DFT results

1T-niobium diselenide [P-3m1, no. 164] (+5.4% shear deformation between [11-20] and [0001]) was studied in r2SCAN+D3(BJ), where its frequency of the lowest Γ-point optical mode (negative values denote imaginary frequencies) equals 151.6 cm-1.
Within MACE-MPA-0 (machine-learned potential), Sc3Ni2Zn [P4/mmm] is found to have an elastic stiffness constant C<sub>44</sub> of 44.39 GPa, a Hill-averaged Poisson ratio of 0.287, a speed of sound (longitudinal, polycrystalline) of 5.320 km s⁻¹, an aggregate shear-wave velocity V<sub>S</sub> of 2.909 km s⁻¹ and a θ<sub>D</sub> from elastic constants of 376.9 K.
Within PET-OMAD-S (machine-learned potential), AlZn [I4<sub>1</sub>/amd, no. 141] is found to have a formation energy from the elements of 0.03 eV per atom.
Within PET-MAD-S 1.6 (machine-learned potential), CdSiN<sub>2</sub> [I-42d, no. 122] is found to have a formation energy from the elements of -0.74 eV per atom.
ZrCo<sub>2</sub>P<sub>2</sub> [P-3m1, no. 164] (at p = 1.5 GPa) was studied in PBEsol, where its DOS within ~0.2 eV of E<sub>F</sub> equals 0.822 states/eV per atom.
Within rigid-ion Morse (force field), SnSi<sub>3</sub>O<sub>8</sub> [P3, no. 143] is found to have an atomic volume of 18.5 Å³/atom.
Within vdW-DF3-opt1, RbBrF2 [R-3m] (-1.5% biaxial strain in the (0001) plane) is found to have an atomic volume of 25.9 Å³/atom.
Within r2SCAN+rVV10, BaSr<sub>2</sub>I<sub>6</sub> [R-3m, no. 166] is found to have an atomic volume of 47.2 Å³/atom.
Within PBEsol, Mn<sub>3</sub>Pb [P6<sub>3</sub>/mmc, no. 194] is found to have a magnetization M of 1.21 μ_B/atom.
Pd<sub>3</sub>Zn [P-6m2, no. 187] (in the Cu<sub>3</sub>Zn lattice) was studied in PBEsol, where its calculated energy gap equals 0.00 eV.
Within PBEsol, Hg4SSeTe2 [P3m1] is found to have a G<sub>VRH</sub> of 13.27 GPa, a Hill Young's modulus E<sub>H</sub> of 36.33 GPa, an elastic stiffness constant C<sub>11</sub> of 64.22 GPa, an elastic stiffness constant C<sub>12</sub> of 40.01 GPa, an elastic stiffness constant C<sub>13</sub> of 32.87 GPa and an elastic stiffness constant C<sub>33</sub> of 77.19 GPa.
Within optB88-vdW, Zn<sub>2</sub>PtAg [Pmmm, no. 47] is found to have a formation energy from the elements of -0.29 eV per atom.
Within SCAN, SnGe<sub>3</sub> [Cm, no. 8] (remark: doubtful: it includes the strain energy of another functional's geometry) is found to have a formation energy from the elements of 0.04 eV per atom.
Cd<sub>4</sub>Bi [P-3m1, no. 164] was studied in PBEsol, where its formation energy from the elements equals 0.08 eV per atom.
Ga<sub>3</sub>Al<sub>2</sub>As<sub>4</sub>Sb [Cm, no. 8] was studied in HSE06, where its atomic volume equals 24.1 Å³/atom.
Within HSE06, RbKLiAs [P2<sub>1</sub>/m, no. 11] is found to have a formation energy from the elements of -0.50 eV per atom.
Within HISS, τ-manganese aluminum (uniaxially strained by +1% along [100], zero transverse strain) (remark: doubtful; without LO-TO splitting) is found to have an ω<sub>max</sub>(Γ) of 266 cm-1.
MgHfPd<sub>2</sub> [Fm-3m, no. 225] was studied in r²SCAN, where its formation energy from the elements equals -0.73 eV per atom.
Within GW (G0W0@r2SCAN), Li<sub>2</sub>CaCd<sub>2</sub>Te<sub>4</sub> [C2/m, no. 12] is found to have a calculated energy gap of 2.45 eV.
SrLaO<sub>4</sub> [Cm, no. 8] was studied in HSEsol, where its calculated energy gap equals 0.00 eV.
Zr<sub>3</sub>NiO [Cmcm, no. 63] was studied in r2SCAN+rVV10, where its formation energy from the elements equals -1.44 eV per atom.
Within PBEsol, MgBeGe<sub>2</sub>P<sub>4</sub> [I-4, no. 82] (-3.6% equibiaxial strain in (001), other strain components zero) is found to have a strain energy per atom of 29.57 meV atom⁻¹ and an average in-plane stress (σ<sub>xx</sub> + σ<sub>yy</sub>)/2 (tensile > 0) of -7.271 GPa.
Zn2Rb2OSeS [Cm] was studied in HSE06, where its formation energy from the elements equals -1.22 eV per atom.
In<sub>4</sub>Se<sub>5</sub>S [Cm, no. 8] (under uniaxial strain of +1.2% in the [010] direction) was studied in GLLB-SC, where its calculated minimum direct band gap equals 1.378 eV.
WMo<sub>3</sub>Te<sub>8</sub> [Imm2, no. 44] was studied in rVV10, where its calculated minimum direct band gap equals 0.888 eV.
Mg<sub>5</sub>SSe<sub>4</sub> [Immm, no. 71] was studied in PBEsol, where its atomic volume equals 19.7 Å³/atom.
Within LDA (VWN), YAgSe2 [P-3m1] is found to have a direction-averaged hole mass m<sub>h</sub> (harmonic mean) of 0.277 m_e.
Within PBEsol, Na<sub>2</sub>SrPbCl<sub>6</sub> [R3, no. 146] (+1.12% shear deformation between [11-20] and [1-100]) is found to have a strain energy per atom of 0.079 meV atom⁻¹ and a shear stress of 0.080 GPa.
MgAu<sub>2</sub>SiSe<sub>4</sub> [I-42m, no. 121] was studied in r²SCAN, where its calculated minimum direct band gap equals 0.269 eV.
magnesium selenide [R3m, no. 160] (under uniaxial strain of +1.6% in the [1-100] direction) was studied in r²SCAN (remark: without LO-TO splitting), where its ω<sub>max</sub>(Γ) equals 315 cm-1.
In<sub>2</sub>Ga<sub>4</sub>P<sub>3</sub>Sb<sub>3</sub> [P3m1, no. 156] was studied in HSE06, where its calculated energy gap equals 0.32 eV.
Within r²SCAN, BaSr<sub>2</sub>SiO<sub>5</sub> [Fmmm, no. 69] (remark: doubtful: two programs disagree under PBEsol) is found to have an average electron effective mass of 1.22 m_e.